{"compound": "triclinic CaSi2O5", "method": "r²SCAN+U, at the ground state's structure", "estimated depth of Eu²⁺'s 5d level below the conduction band [eV]": 0.00}